amorphous In-Ga-Zn-O (In:Ga:Zn = 5:1:3), Zn atom (bonded to 3 O; to 4 O without the defect; 2.56 Å from the defect) at an O vacancy (charge +2; the missing O was bonded to 3 In and 1 Zn; nearest metals In at 2.3 Å, In at 2.3 Å, Zn at 2.6 Å, In at 2.6 Å and In at 3.7 Å) / DFT (r2SCAN) (remark: such values missed their lab check; a learned potential made the glass) / ⁶⁷Zn quadrupolar coupling constant C_Q 40.9 MHz / asymmetry parameter η of the electric field gradient tensor 0.77
CHCHCC adsorbed on the Mo (321) facet / rev-vdW-DF2 (remark: this method missed its lab check) / formation energy referenced to gas-phase CH₄ and H₂ 2.91 eV
monoclinic HfO₂ [P2₁/c], complex of a native oxygen interstitial and substitutional silicon on the hafnium site (Oᵢ–Si_Hf), charge -1, spin 1/2, about C1 symmetry, nucleus: Hf with 7 O at 2.06 to 2.20 Å, 2.14 Å from the atom with the most spin / DD-PBE0 on HSE06 geometries (remark: this charge is never the stable one; the isotropic part lacks core polarization) / isotropic hyperfine coupling constant of ¹⁷⁷Hf -8.52 MHz / ¹⁷⁷Hf anisotropic hyperfine parameter b (A∥ = a + 2b) 0.73 MHz
P-substituted Si₃Ge (P-4m2 host, 3.12% P occupancy of the Ge sites, 3.8×10²⁰ dopants per cm³), ordered alloy, periodic array of neutral dopants, at the undoped r2SCAN lattice, no spin-orbit coupling / LAK on r²SCAN geometries (remark: not checked against measurements) / rigid-band Fermi level above the CBM of the pristine host at the same electron density 0.268 eV / rigid-band density of states at the Fermi level of the undoped host at the same electron concentration 3.2e+21 per eV per cm³
second intermediate in the aqueous cleavage of the Si-Si bond of Si(SiH3)F2-SiH3 (a cluster model of silicon) by F⁻, 3 further explicit waters, etchant at 1 mol/L, associative path; at this point: with the bond broken and a new group on the center / B3LYP-D4/C-PCM / d(Si–Si) for the bond to the leaving group 3.818 Å
amorphous indium-zinc oxide (1:5 In:Zn), O atom (bonded to 1 In and 3 Zn; 2.42 Å from the defect) at interstitial H (charge -1; as H on metal; nearest metals Zn at 1.6 Å, Zn at 1.7 Å, Zn at 2.7 Å, Zn at 2.8 Å and In at 2.8 Å) / LAK on r²SCAN geometries (remark: such values missed their lab check; a learned potential made the glass; usually not the lowest form at this charge) / ¹⁷O C_Q 2.19 MHz
gaseous GaMe3(OH2), name: aquatrimethylgallium / r²SCAN-D4//ωB97X-D3(BJ) (remark: not checked against measurements; the ion is at best metastable) / vertical photodetachment energy of the anion (loosely associated fragments) 1.20 eV
ZnTe [F4̄3m], slip by 1/6[112̄] on the (111) plane, in the glide set, under 3% compressive strain along the plane's normal, counting the work against that constant stress / LDA on r²SCAN geometries (remark: not checked against measurements) / unstable SFE with out-of-plane relaxation only 822 mJ/m² / generalized stacking fault energy (GSFE) at the end of the slip path, relaxed only normal to the fault plane 36.1 mJ/m²
tetragonal GeO₂, substitutional yttrium on the germanium site (YGe), charge -1, no free-carrier scattering, 1e20 defects/cm³, averaged over directions / PBEsol (partly with r²SCAN force constants) + T-matrix and Boltzmann transport (remark: the same calculation in r2SCAN missed its lab check on dopants that give free carriers; the defect's scattering is probably a little low; rough, as an atom is too loosely held to be harmonic) / relative lowering of the 300 K lattice thermal conductivity 22 % / excess thermal resistivity at 300 K 6.4 m K/kW
amorphous In-Ga-Zn oxide (In:Ga:Zn = 5:1:6), O atom (bonded to 2 In, 1 Ga and 1 Zn; 2.55 Å from the defect) at an O vacancy (charge +2; the missing O was bonded to 3 In and 1 Zn; nearest metals In at 2.4 Å, In at 2.5 Å, Zn at 2.7 Å, In at 2.9 Å and Zn at 3.1 Å) / HSE06 on r²SCAN geometries (remark: such values missed their lab check; a learned potential made the glass) / ¹⁷O C_Q -2.63 MHz
hydroxylated α-Al2O3(0001), with 15.3 bridging OH per nm², reaction O-H* + AlMe3 → O-AlMe2* + CH4 (first ligand exchange), 1.37 nm² cell / transition-state theory on HSE06-D3(BJ)//r²SCAN+rVV10 (remark: r2SCAN+rVV10 missed its lab check on barriers) / log10(k/s⁻¹) from the adsorbed state at 100 °C 2.5 / log10(k/s⁻¹) from the adsorbed state at 200 °C 4.6 / log10(k/s⁻¹) from the adsorbed state at 300 °C 6.0 / log10(k/s⁻¹) from the adsorbed state at 400 °C 7.0
a-Si₃N₄ with an areal density of 4.3 per nm² for NH₂ and 4.3 per nm² for NH, bis(acetylacetonato)dioxomolybdenum adsorbed on a full inhibitor layer of acetic acid (bound by AcOH + NH2* → C2H3O2* + NH3; 4.3 per nm²), 1.16 nm² cell / transition-state theory on HSE06-D3(BJ)//r²SCAN+rVV10 (remark: not checked against measurements; one patch of a glass that a learned potential made; the slab has a lower form; with estimated vibrations) / Ea(molecular desorption, 250 °C) in the Arrhenius rate law 0.99 eV / log10 of the first-order rate constant for molecular desorption in s⁻¹ at 150 °C 6.7 / log10 of the first-order rate constant for molecular desorption in s⁻¹ at 250 °C 9.0 / log10 of the first-order rate constant for molecular desorption in s⁻¹ at 350 °C 10.5
diamond cubic Si [Fd-3m], Fe on Si's site, charge +1, spin 3/2, about Cs symmetry, nucleus: Si with 4 Si at 2.32 to 2.36 Å, 3.95 Å from the atom with the most spin, mean of 2 alike / r²SCAN on HSE06 geometries (remark: not fully relaxed; another electronic state than HSE06's; may be spin-contaminated; sensitive to the k-mesh; the isotropic part lacks core polarization) / A_iso(²⁹Si) -6.79 MHz / anisotropic part b of the silicon-29 hyperfine interaction (where A∥ = a + 2b) -1.59 MHz
Al₂Cu [I4/mcm], one C atom captured by the Al monovacancy, C next to 4 Al, including the vacancy's formation, C taken from CH4 with release of H2, removed Al referred to the pure element / DFT (r2SCAN) (remark: not checked against measurements) / solution energy without ZPE correction 3.57 eV / ZPE-corrected solution energy 3.01 eV
polar orthorhombic (Pca21) Hf0.5Zr0.5O2 with Sc on 6.25% of the cation sites and compensating vacancies on 1.56% of the O sites, clamped to the polar phase's (111) plane at 0% biaxial strain, in its own lowest orientation, one quasi-random Hf15Zr15Sc2O63 cell / DFT-LDA (remark: not checked against measurements) / energy relative to the polar orthorhombic Pca2_1 film -0.2 meV per formula unit
bare Ru(0001), reaction Ru(chd)(CO)3 → C9H7O3Ru* + H* (by C-H scission; Ru(chd)(CO)3 = tricarbonyl(1,3-cyclohexadiene)ruthenium) at a full inhibitor layer of (dimethylamino)trimethylsilane (bound by SiMe3(NMe2) → SiC5H14N* + ½ H2; 1.9 per nm²), 1.57 nm² cell, gas at 10 Pa / transition-state theory on optB88-vdW//r²SCAN+rVV10 (remark: not checked against measurements; from a constrained structure, not a true saddle; the inhibitors move aside, over an unknown barrier; the top may be a constrained point on the way into the layer; with estimated vibrations) / lg(k/s⁻¹) for the reaction starting from the adsorbed state, 250 °C 1.7
Al(OH)F(H₂O)-OAl(OH)₂(H₂O) cluster model of Al₂O₃ at the second transition state of Al–O cleavage by F⁻(aq), 3 further explicit waters, etchant at 1 mol/L, a path on which the metal first binds the new group; at this point: Al-O breaks / B3LYP-D4/C-PCM / distance between the central Al and the leaving O 2.662 Å / magnitude of the unstable-mode frequency 97 cm-1
(111)-oriented bixbyite In₂O₃ fluorinated to 3.4 bridging F per nm² and then covered with 4.5 adsorbed HF per nm², removal of one surface atom as InF3(g), 1.78 nm² cell / HSE06//r²SCAN+rVV10 (remark: not checked against measurements; a rebuilt layer, which a real surface needn't reach; an upper bound) / E_rem, lowest value among the sites found, any ligands sourced from the surface 3.33 eV
electron-attachment-induced cleavage of vapor-phase WCl₄ into neutral WCl₃ and the atomic chlorine anion / CCSD(T)//ωB97X-D3(BJ) (remark: not checked against measurements) / thermochemical reaction threshold ΔE(0 K) 0.21 eV
gas-phase SiH₂Cl₂ activation by Ni(CO)₃ through oxidative addition to yield NiH(SiHCl₂)(CO)₃ / ωB97X-D3(BJ) (remark: the bond is only partly broken in the product) / product Si-H distance for the bond that was broken 1.65 Å / Mayer bond order between the formerly bonded Si and H atoms in the product 0.55 / length of the newly formed Ni–Si bond in the product 2.32 Å / Ni–Si Mayer bond order in the product (new bond) 0.59 / length of the newly formed Ni–H bond in the product 1.54 Å / Ni–H Mayer bond order in the product (new bond) 0.41
*SiBr₂CH₃ → *SiBrCH₃ + *Br on Mo₃Si(110) (Si-terminated) / harmonic transition-state theory on r²SCAN+rVV10//rev-vdW-DF2 (remark: the same calculation in rev-vdW-DF2 missed its lab check on barriers) / log10(kf/s⁻¹) at 200 °C 10.4 / log10(kf/s⁻¹) at 300 °C 10.9 / log10(kf/s⁻¹) at 400 °C 11.2 / log10 of the reverse reaction rate per site in s⁻¹ at unit coverages and 300 °C 10.4
amorphous HfO₂/amorphous In₃GaZn₂O₈ heterostructure, O atom (bonded to 1 Zn at 2.05 Å and 3 In at 2.05 to 2.13 Å; 3.8 Å into the amorphous In3GaZn2O8 from the interface) in a stack / HSE06 ΔSCF (remark: atoms' shifts narrowly missed their lab check; one small model of the interface) / ΔBE(O 1s) vs. the amorphous In₃GaZn₂O₈ interior mean -0.48 eV
amorphous In-Ga-Zn-O (In:Ga:Zn = 2:2:1), Ga atom (bonded to 4 O at 1.80 to 1.90 Å), defect-free, quenched sample 5 / r²SCAN with semicore states (remark: such values missed their lab check; a learned potential made the glass) / nuclear quadrupole coupling constant C_Q of ⁷¹Ga 29.7 MHz
the gas-phase dissociative electron attachment e⁻ + GeBrI → GeBr⁻ + I / PBE0-D3(BJ)//ωB97X-D3(BJ) (remark: not checked against measurements) / thermochemical reaction threshold ΔE(0 K) 1.39 eV